At the r2SCAN+rVV10 level, Sr2TiO4 (001) deposited on BaO (100) shows a W_sep of 1.41 J m⁻², a shortest nearest-neighbour distance across the interface of 2.57 angstrom and an interfacial dipole energy of 0.04 eV.

According to r2SCAN+rVV10, Pnma MoO3(100) on Fm-3m MgO(100) has a W_sep of 0.36 J m⁻², a shortest nearest-neighbour distance across the interface of 2.38 angstrom and an interfacial dipole energy of 1.68 eV.

According to r2SCAN+rVV10, CrSb (10-10) deposited on Si3Ge (210) [diamond structure (310)] (remark: this method failed a lab check: work of separation) has a W_sep of 1.84 J m⁻².

At the r2SCAN+rVV10 level, Ag(001) on Ta2C(01−12) (anti-CdI2 structure) shows a W_sep of 2.65 J m⁻², an adhesion work (no more than twice the surface energy of the metal) of 2.59 J m⁻², a contact angle (CA) of 0 degrees and an interface distance d_int of 1.85 angstrom.

According to r2SCAN+rVV10, NdS (100) deposited on Y2SiO5 (10-1) (remark: this method failed a lab check: work of separation) has a W_sep of 0.89 J m⁻².

At the r2SCAN+rVV10 level, Mg (10-11) deposited on Y2SiO5 (10-1) (remark: this method failed a lab check: work of separation) shows a W_sep of 0.82 J m⁻².

According to r2SCAN+rVV10, NiAl (110)/cuprite-type Cu2O (111) (remark: this method failed its lab check) has a W_sep of 2.19 J m⁻², an adhesion work (no more than twice the surface energy of the metal) of 2.19 J m⁻² and a contact angle (CA) of 85 degrees.

According to r2SCAN+rVV10, SiS2 (010) deposited on InGaAs2 (112) [zincblende (110)] has a W_sep of 0.18 J m⁻², a shortest nearest-neighbour distance across the interface of 3.40 angstrom and an interfacial dipole energy of -0.17 eV.